First-principles data

Compound & Symmetry & Case & Functional & Remark & Result \\
\hline
monoclinic LaCo$_{6}$Si$_{6}$ & C2/m & double counting: fixed, bands: r2scan, kelvin: 600 & r²SCAN+DMFT at 600 K with a fixed double counting, paramagnetic & - & DMFT gap in the paramagnetic phase 0.0 eV; m*/m$_{DFT}$ from DMFT 1.30 \\
orthorhombic Ba$_{2}$Fe$_{3}$PdAs$_{4}$ & Ibam & double counting: fixed, bands: r2scan, kelvin: 600 & r²SCAN+DMFT at 600 K with a fixed double counting, paramagnetic & - & DMFT gap in the paramagnetic phase 0.0 eV; largest persistent on-site moment along one axis in the paramagnetic DMFT solution 1.33 μ_B; largest instantaneous local magnetic moment along one axis from DMFT 2.23 μ_B \\
1T-VS$_{2}$ & P$\bar{3}$m1 & - & PBEsol+DMFT at 600 K with a fixed double counting, paramagnetic & - & DMFT gap in the paramagnetic phase 0.0 eV; m*/m$_{DFT}$ from DMFT 1.46; γ per formula unit (DMFT) 10.5 mJ/(mol K²); largest instantaneous local magnetic moment along one axis from DMFT 1.84 μ_B; largest persistent on-site moment along one axis in the paramagnetic DMFT solution 0.46 μ_B \\
hexagonal V$_{4}$CP$_{2}$ & P$\bar{6}$2m & - & PBEsol+DMFT at 600 K with a fixed double counting, paramagnetic & - & DMFT gap in the paramagnetic phase 0.0 eV; m*/m$_{DFT}$ from DMFT 1.26; γ per formula unit (DMFT) 14.6 mJ/(mol K²); largest instantaneous local magnetic moment along one axis from DMFT 1.84 μ_B; largest persistent on-site moment along one axis in the paramagnetic DMFT solution 0.25 μ_B \\
Ac3Fe2Ge6 & P-4m2 & double counting: fixed, bands: r2scan, kelvin: 600 & r²SCAN+DMFT at 600 K with a fixed double counting, paramagnetic & - & DMFT gap in the paramagnetic phase 0.0 eV; largest persistent on-site moment along one axis in the paramagnetic DMFT solution 1.10 μ_B; largest instantaneous local magnetic moment along one axis from DMFT 2.06 μ_B \\
hexagonal Mn$_{4}$IrTe$_{5}$ & P6$_{3}$/mmc & double counting: fixed, bands: r2scan, kelvin: 600 & r²SCAN+DMFT at 600 K with a fixed double counting, paramagnetic & - & DMFT gap in the paramagnetic phase 0.0 eV; largest persistent on-site moment along one axis in the paramagnetic DMFT solution 4.22 μ_B; largest instantaneous local magnetic moment along one axis from DMFT 4.28 μ_B \\
zinc-blende MnN & F-43m & j: 0.38, double counting: fixed, bands: pbesol, kelvin: 600 & PBEsol+DMFT at 600 K with J = 0.38 eV and a fixed double counting, paramagnetic & - & DMFT gap in the paramagnetic phase 0.0 eV; largest persistent on-site moment along one axis in the paramagnetic DMFT solution 0.17 μ_B; largest instantaneous local magnetic moment along one axis from DMFT 1.71 μ_B \\
Ti2Te3 & R-3c & double counting: fixed, bands: r2scan, kelvin: 600 & r²SCAN+DMFT at 600 K with a fixed double counting, paramagnetic & - & DMFT gap in the paramagnetic phase 0.0 eV; m*/m$_{DFT}$ from DMFT 1.41; γ per formula unit (DMFT) 19.5 mJ/(mol K²); largest persistent on-site moment along one axis in the paramagnetic DMFT solution 0.38 μ_B; largest instantaneous local magnetic moment along one axis from DMFT 1.61 μ_B \\
monoclinic MnCoSi$_{2}$ & P2$_{1}$ & double counting: fixed, bands: pbesol, kelvin: 600 & PBEsol+DMFT at 600 K with a fixed double counting, paramagnetic & - & DMFT gap in the paramagnetic phase 0.0 eV; m*/m$_{DFT}$ from DMFT 1.61; γ per formula unit (DMFT) 11.1 mJ/(mol K²); largest persistent on-site moment along one axis in the paramagnetic DMFT solution 0.60 μ_B; largest instantaneous local magnetic moment along one axis from DMFT 1.92 μ_B \\
rhombohedral Ti$_{2}$(CN$_{2}$)$_{3}$ & R$\bar{3}$c & double counting: fixed, bands: pbesol, kelvin: 600 & PBEsol+DMFT at 600 K with a fixed double counting, paramagnetic & - & DMFT gap in the paramagnetic phase 0.0 eV; m*/m$_{DFT}$ from DMFT 2.29; γ per formula unit (DMFT) 57.0 mJ/(mol K²); largest persistent on-site moment along one axis in the paramagnetic DMFT solution 0.68 μ_B; largest instantaneous local magnetic moment along one axis from DMFT 1.45 μ_B \\
Co2PdTa4Se12 & C2/m & - & PBEsol+DMFT at 600 K with a fixed double counting, paramagnetic & - & DMFT gap in the paramagnetic phase 0.0 eV; m*/m$_{DFT}$ from DMFT 1.06; γ per formula unit (DMFT) 2.6 mJ/(mol K²); equal-time local moment from DMFT 1.38 μ_B; DMFT persistent local moment 0.04 μ_B \\
tetragonal Nd$_{2}$Fe$_{3}$CoSi$_{4}$ & P4/nmm & double counting: fixed, bands: r2scan, kelvin: 600 & r²SCAN+DMFT at 600 K with a fixed double counting, paramagnetic & 4f levels left out; 4f moments left out & DMFT gap in the paramagnetic phase 0.0 eV; largest persistent on-site moment along one axis in the paramagnetic DMFT solution 1.09 μ_B; largest instantaneous local magnetic moment along one axis from DMFT 2.02 μ_B \\
trigonal Cr$_{2}$Ru$_{3}$Al & P$\bar{3}$m1 & double counting: fixed, bands: r2scan, kelvin: 600 & r²SCAN+DMFT at 600 K with a fixed double counting, paramagnetic & - & DMFT gap in the paramagnetic phase 0.0 eV; largest persistent on-site moment along one axis in the paramagnetic DMFT solution 0.98 μ_B; largest instantaneous local magnetic moment along one axis from DMFT 2.22 μ_B \\
cubic CaNiPd$_{6}$ & Fm$\bar{3}$m & double counting: fixed, bands: r2scan, kelvin: 600 & r²SCAN+DMFT at 600 K with a fixed double counting, paramagnetic & - & DMFT gap in the paramagnetic phase 0.0 eV; m*/m$_{DFT}$ from DMFT 1.40; γ per formula unit (DMFT) 21.3 mJ/(mol K²); largest persistent on-site moment along one axis in the paramagnetic DMFT solution 0.60 μ_B; largest instantaneous local magnetic moment along one axis from DMFT 1.05 μ_B \\
orthorhombic MgMn$_{4}$AlB$_{4}$ & Pmmm & double counting: fixed, bands: pbesol, kelvin: 600 & PBEsol+DMFT at 600 K with a fixed double counting, paramagnetic & - & DMFT gap in the paramagnetic phase 0.0 eV; m*/m$_{DFT}$ from DMFT 2.31; γ per formula unit (DMFT) 65.2 mJ/(mol K²); largest persistent on-site moment along one axis in the paramagnetic DMFT solution 1.13 μ_B; largest instantaneous local magnetic moment along one axis from DMFT 2.24 μ_B \\
orthorhombic TiW$_{4}$Mn$_{5}$ & Cmmm & double counting: fixed, bands: r2scan, kelvin: 600 & r²SCAN+DMFT at 600 K with a fixed double counting, paramagnetic & - & DMFT gap in the paramagnetic phase 0.0 eV \\
Nb8Co4C9 & C2/m & double counting: fixed, bands: pbesol, kelvin: 600 & PBEsol+DMFT at 600 K with a fixed double counting, paramagnetic & - & DMFT gap in the paramagnetic phase 0.0 eV; m*/m$_{DFT}$ from DMFT 1.38; γ per formula unit (DMFT) 43.8 mJ/(mol K²); largest persistent on-site moment along one axis in the paramagnetic DMFT solution 0.32 μ_B; largest instantaneous local magnetic moment along one axis from DMFT 1.66 μ_B \\
Ti3CrCo4GeSi3 & Pm & double counting: fixed, bands: pbesol, kelvin: 600 & PBEsol+DMFT at 600 K with a fixed double counting, paramagnetic & - & DMFT gap in the paramagnetic phase 0.0 eV; DMFT persistent local moment 1.90 μ_B; equal-time local moment from DMFT 2.71 μ_B \\
triclinic K$_{3}$MgHf$_{2}$Ti$_{2}$Te$_{10}$ & P$\bar{1}$ & double counting: fixed, bands: r2scan, kelvin: 300 & r²SCAN+DMFT at 300 K with a fixed double counting, paramagnetic & - & DMFT gap in the paramagnetic phase 0.0 eV; largest persistent on-site moment along one axis in the paramagnetic DMFT solution 0.43 μ_B; largest instantaneous local magnetic moment along one axis from DMFT 1.50 μ_B \\
trigonal VCr$_{3}$MnSn & P3m1 & double counting: fixed, bands: pbesol, kelvin: 600 & PBEsol+DMFT at 600 K with a fixed double counting, paramagnetic & - & DMFT gap in the paramagnetic phase 0.0 eV; largest persistent on-site moment along one axis in the paramagnetic DMFT solution 3.16 μ_B; largest instantaneous local magnetic moment along one axis from DMFT 3.54 μ_B \\
Mg4Hf3VN8 & R-3m & j: 0.1, double counting: fixed, bands: r2scan, kelvin: 600 & r²SCAN+DMFT at 600 K with J = 0.1 eV and a fixed double counting, paramagnetic & - & DMFT gap in the paramagnetic phase 0.0 eV; largest persistent on-site moment along one axis in the paramagnetic DMFT solution 0.66 μ_B; largest instantaneous local magnetic moment along one axis from DMFT 1.55 μ_B \\
CoNi & P-6m2 & double counting: fixed, bands: pbesol, kelvin: 600 & PBEsol+DMFT at 600 K with a fixed double counting, paramagnetic & - & DMFT gap in the paramagnetic phase 0.0 eV; m*/m$_{DFT}$ from DMFT 2.06; γ per formula unit (DMFT) 33.2 mJ/(mol K²); largest persistent on-site moment along one axis in the paramagnetic DMFT solution 0.80 μ_B; largest instantaneous local magnetic moment along one axis from DMFT 1.63 μ_B \\
orthorhombic HfTi$_{2}$Cr$_{3}$Ge$_{3}$ & Pnma & - & PBEsol+DMFT at 600 K with a fixed double counting, paramagnetic & - & DMFT gap in the paramagnetic phase 0.0 eV; m*/m$_{DFT}$ from DMFT 1.92; γ per formula unit (DMFT) 41.6 mJ/(mol K²); equal-time local moment from DMFT 2.42 μ_B; DMFT persistent local moment 1.18 μ_B \\
cubic Pd$_{3}$TiS$_{4}$ & Pm$\bar{3}$n & double counting: fixed, bands: pbesol, kelvin: 600 & PBEsol+DMFT at 600 K with a fixed double counting, paramagnetic & - & DMFT gap in the paramagnetic phase 0.0 eV; m*/m$_{DFT}$ from DMFT 2.93; γ per formula unit (DMFT) 88.2 mJ/(mol K²); largest persistent on-site moment along one axis in the paramagnetic DMFT solution 1.65 μ_B; largest instantaneous local magnetic moment along one axis from DMFT 1.93 μ_B \\